Calculated properties

Nb4Ir4Ga2BiSb (I-4) by MACE-MPA-0+D3(BJ) (machine-learned potential) → volume 19 Å³/atom